Within DFT-PBEsol, the band of the O-H stretch of OH bonded to Ga (one mode per cell) at the reacting site after the step O-H* + O-ZnEt* → (O)2Zn* + C2H6 (earlier: ZnEt2 binds at O-H and loses Et as C2H6) on a-InGaZnO₄ surface at a coverage of 6.9 OH/nm² (cell area 1.2 nm²) (remark: not checked against measurements; one small patch, and a learned potential made the glass; the product may have lower forms; rough, from few k-points) is found to have an integrated IR absorption intensity per cell, summed over both in-plane polarisations of 52 km/mol.

the second intermediate in the aqueous cleavage of the Si-C bond of SiF3-CH2NH2 (a cluster model of a low-k film, as made or after a plasma) by F⁻ (3 further explicit waters, etchant at 1 mol/L, associative path; at this point: adduct) was studied in B3LYP-D4/C-PCM, where its Si–C distance to the leaving group equals 1.952 Å, its interatomic distance between Si and O in the new bond equals 1.783 Å and its new bond–leaving group bond angle equals 91 degrees.

Within optB86b-vdW, a ZrS₂-supported HfSSe layer (Se-Hf-S bottom to top) in the registry halfway between AbC AbC and AbC BcA (site order bottom to top, uppercase = anion, coherently strained layers) (remark: not checked against measurements; sensitive to the choice of valence shells) is found to have a total energy relative to the AbC AbC-stacked bilayer of 28.26 meV per unit cell and an interlayer distance between facing atomic planes of 3.138 Å.

the (V_O + H) complex near the interface of an amorphous Al₂O₃ layer on SnO(001) (depth in SnO = 2.7 Å, relative to interface 1) was studied in TASK (remark: one site in one model; one charge is only metastable; includes a wider rearrangement of the stack; its depth differs with its charge; the same calculation in HSE06 missed its lab check), where its (0/-1) charge transition level above the VBM of SnO equals 0.50 eV.

Within DFT-r2SCAN, O at an interstitial site near the interface between HfO₂/SiO₂ and strained Si₀.₇₅Ge₀.₂₅(001) (in-plane lattice parameter of Si) (0.0 Å into the Si0.75Ge0.25 from interface 1, the upper (001) face of Si0.75Ge0.25 against SiO2, bonded to 2 Si at charge 0, bonded to 2 Si at charge -2, Fermi level at the VBM of Si0.75Ge0.25, against O2 molecules) (remark: one site in one model; the defect moves or rebonds away from this site; not converged with the cell's size; not checked against measurements) is found to have a defect formation energy E_f for q = 0 of -4.03 eV.

Within DFT-r2SCAN, a chlorine interstitial (Clᵢ) in ordered In₀.₂₅Al₀.₇₅As (P-43m) (ordered alloy) is found to have a Bader charge on Cl for defect charge state q = +1 of -0.74 e and a Bader charge on Cl for defect charge state q = -1 of -1.01 e.

Within B3LYP-D4/C-PCM, the intermediate in the aqueous cleavage of the Si-H bond of Si(SiH3)3-H (a cluster model of silicon) by HF (4 further explicit waters, etchant at 1 mol/L, associative path; at this point: adduct) is found to have a Si–H distance to the leaving group of 1.492 Å, an interatomic distance between Si and F in the new bond of 1.927 Å and a new bond–leaving group bond angle of 86 degrees.

Within DFT-r2SCAN, an O atom (bonded to 2 Ga and 1 Zn; 3.80 Å from the defect) at an O vacancy (charge +2; the missing O was bonded to 2 Ga and 1 Zn; nearest metals Ga at 1.9 Å, Zn at 2.3 Å, Ga at 2.6 Å, Zn at 3.2 Å and Zn at 3.2 Å) in amorphous oxide with a metal composition of In:Ga:Zn = 1:2:1 (remark: not checked against measurements; a learned potential made the glass; without the cell's charged background, about 0.2 eV higher per unit of positive charge; with the core hole its sign may differ) is found to have an O 1s BE shift (initial state only) vs. mean O BE of the defect-free film of 0.14 eV and a defect-induced initial-state shift in the O 1s binding energy of the same atom of 0.02 eV.

The reaction Zn(C2H5)2(g) → ZnC2H5* + C2H5* (dissociative adsorption; ZnC2H5 goes to the As atom and C2H5 to the Al atom) at two bonded surface atoms (bare Al and bare As) on clean AlAs(110) (1.36 nm² cell) was studied in rev-vdW-DF2//r2SCAN+rVV10 (remark: not checked against measurements), where its energy of adsorption of the unreacted species (exothermic taken as negative) equals -1.01 eV and its final-state energy referenced to the separated reactants equals -1.58 eV.

Ag diffusion along the coincidence interface of Cu(111) with C-terminated 3C-SiC(-1-1-1) (surface cell ratio 13:9, misorientation 13.9°, ε1 = -1.4% and ε2 = -1.4% in SiC) was studied in RPBE (remark: the same calculation in r2SCAN missed its lab check; an idealized interface), where its Q along [-101] (formation + migration) equals 1.05 eV, its Q along [1-21] (formation + migration) equals 1.05 eV, its minimum activation energy over directions, referenced to bulk diffusion equals -0.51 eV and its difference between grain-boundary and bulk activation energies plus segregation energy (lowest-barrier direction) equals -0.60 eV.

A top Cu atom (originally bonded to 3 O) carrying 1 Me2amd (the surface has 1 H on its O atoms; Me2amd = N,N'-dimethylacetamidinate) on adsorbate-free CuO(111) (1.39 nm² surface cell) was studied in r2SCAN+rVV10 (remark: r2SCAN+rVV10 distorts this crystal's cell), where its Cu Bader charge equals 1.08 e, its total net charge on the ligands (Bader) equals -0.44 e, its outward atomic displacement of Cu equals 0.12 Å, its shortest Cu–surface bond length equals 1.92 Å and its number of surface atoms still bonded to the Cu atom equals 3.

SiH3N(CH3)2 adsorbed on Si-terminated C54-TiSi2(111) precovered with 3.9 (Cp) per nm² (surface cell area 1.82 nm²) was studied in rev-vdW-DF2 (remark: it may split as it lands; the layer has a lower arrangement that the search missed), where its q_Bader(ads) equals 0.00 e, its ΔWF on adsorption equals 0.05 eV and its wavenumber of the stiffest harmonic adsorbate mode equals 3005 cm⁻¹.

Within r2SCAN+rVV10, a 2-atom Au nanocluster on a single-layer 1T-SnS₂ nanosheet (lowest-energy isomer identified, without surface reaction) (remark: this method missed its lab check) is found to have an E_form per atom (vs. bulk metal) of 1.82 eV and a mean adsorption energy per atom relative to free atoms (positive = exothermic) of 2.00 eV.

Within LAK on r2SCAN geometries, an O atom (bonded to 2 In and 1 Ga; 3.11 Å from the defect) at an O vacancy holding one H (charge -1; as H on metal; the missing O was bonded to 2 In and 2 Zn; nearest metals Zn at 1.8 Å, Zn at 1.9 Å, In at 2.1 Å, In at 2.6 Å and Zn at 3.7 Å) in amorphous oxide with a metal composition of In:Ga:Zn = 3:1:1 (remark: such values missed their lab check; a learned potential made the glass; it may ionize in a larger cell; metals trap two of the electrons, and in HSE06 such forms are almost never as stable as charge +1) is found to have a ¹⁷O quadrupolar coupling constant C_Q of 3.66 MHz.

Within r2SCAN on r2SCAN+rVV10 geometries, a Cl atom (in Cl3Nb; bonded to Nb, and to Si of the surface; Cl-Nb 2.54 Å, Cl-surface Si 2.28 Å) of reacted NbCl5 (split into Cl3Nb (on Ni and Si), Cl (on Si) and Cl (on Ni and Si)) on bare NiSi(010), in the setting Pnma, whose b is the shortest axis (coverage 0.89 per nm²) (remark: the thin slab distorts; the surface is metastable, as it has a lower form; other products may be lower) is found to have a ground-state Bader charge of Cl of -0.68 e, a QTAIM charge of Cl in the presence of the core hole, including the hole's charge of -0.09 e and a core-hole-induced increase in the adsorbate's Bader electron count (overestimates CT) of 0.64.

F interstitial in a TiN(001)/amorphous HfO₂/TiN(001) stack (site 9.1 Å from the electrode's outer plane (interface 2, in a-HfO₂), 8.6×10¹³ /cm²) was studied in DFT-HSE06 (remark: one site in one model; the defect moves or rebonds away from this site), where its defect charge state with E_F aligned to the electrode Fermi level equals -1 e, its number of electrons transferred from the defect to the electrode (Bader) equals -0.40, its nearest-neighbor distance of the F atom, to Hf equals 2.150 Å and its Bader charge on F equals -0.82 e.

A silicon–titanium defect pair (Si_Hf–Ti_Hf) in zircon-type HfSiO₄ (charge 0, atom: O with 2 Si at 1.65 to 1.72 Å and 1 Ti at 2.69 Å, 1.7 Å from the defect) was studied in DFT-r2SCAN, where its ground-state Bader charge of O equals -1.59 e and its O Bader charge variation ΔQ with respect to the perfect lattice equals -0.11 e.

Within r2SCAN with a full core hole, an O atom (neighbours Ga at 1.87 Å (which has 4 O), Zn at 1.89 Å (4 O), In at 2.24 Å (5 O), In at 2.55 Å (5 O)) in amorphous oxide with a metal composition of In:Ga:Zn = 10:1:1 (pristine structure from quench run 7, 1 eV line broadening, absolute energy scale set by the measured peak of ZnO) (remark: not checked against measurements; a learned potential made the glass) is found to have an O K-edge XAS peak cross-section (1st of 3 peaks) of 1.19 Mb, a maximum cross-section σ_max of O K-edge absorption peak 2 of 3 of 0.82 Mb and an O K-edge XANES peak cross-section (peak 3 of 3) of 0.44 Mb.

Within HSE06 (partly with r2SCAN force constants) + T-matrix, Ge on P's site in zinc-blende BP (F-43m) (charge -1) (remark: not checked against measurements) is found to have a lowest resonance frequency in phonon scattering from the phase shifts, including broad resonances of 6.0 THz.

Within r2SCAN ΔSCF on r2SCAN+rVV10 geometries, a C atom (in C8H13Pt; bonded to H and 2 C; C-C 1.37 to 1.45 Å) of reacted Pt(MeCp)Me3 (split into C8H13Pt (on Ge and Si) and CH3 (on Si)) on clean p(2×2)-reconstructed Si₀.₅Ge₀.₅(100) surface with asymmetric dimers (θ = 0.82 nm⁻²) (remark: its lab check passed, but had no case like this; one random arrangement of the alloy; other products may be lower; less sure, as electrons probably drifted into a level that the hole pulls down) is found to have a BE(C 1s) relative to E_vac of the surface prior to adsorption (single-line experimental calibration) of 289.23 eV.

Within rev-vdW-DF2, NiCp adsorbed on Al-terminated Ni2Al3(10-11) is found to have a closest Ni(ads)–Al(surf) contact of 2.38 Å, a longest nickel-carbon bond length in the adsorbate of 2.13 Å and an internal C-C bond length of the adsorbate of 1.43 Å.

Within r2SCAN with a full core hole, a hydroxyl's O at interstitial H (charge +1) in amorphous indium gallium oxide with an atomic In:Ga ratio of 2:1 (remark: such values missed their lab check; a learned potential made the glass; some sites include a lasting rearrangement of the glass) is found to have an avg. O K-edge XAS ΔE_onset (33 sites, ref. same atom without defect) of 1.76 eV, a defect-induced shift of the O K-edge XAS onset for the same atom (lowest of 33 sites) of 1.06 eV, a displacement of the oxygen K-edge absorption threshold energy from the same atom's defect-free value, maximum over 33 sites of 2.39 eV, a 1σ spread in the O K-edge onset shift across 33 sites of 0.33 eV, a ΔE_onset(O K-edge), defect minus pristine at the same atom, mean of 7 sites bonded to 2 In of 1.42 eV and an O K-edge onset shift relative to the same atom without the defect, averaged over the 4 sites bonded to 2 In and 1 Ga of 1.99 eV.

Within harmonic transition-state theory on optB88-vdW//rev-vdW-DF2, the reaction CH3OH* + Cl* → CH3O* + HCl* on Rh(100) (remark: the same calculation in rev-vdW-DF2 missed its lab check on barriers; freeing the products takes more than this barrier; the path's real top is probably higher; only an estimate, as no saddle converged; a reactant or product has no intact minimum) is found to have a log10 of the forward reaction rate per site in s⁻¹ at unit coverages and 200 °C of 1.0, a log10 of the forward reaction rate per site in s⁻¹ at unit coverages and 300 °C of 3.3 and a log10 of the forward reaction rate per site in s⁻¹ at unit coverages and 400 °C of 4.9.

Co on Ge's site in diamond-cubic Ge (Fd-3m) (at the measured lattice, charge -2, spin 3/2, about Td symmetry, nucleus: Ge with 4 Ge at 2.44 to 2.45 Å, 6.18 Å from the atom with the most spin, mean of 12 alike) was studied in r2SCAN on HSE06 geometries, where its integrated spin magnetization in the atom's Voronoi volume equals 0.015 electrons.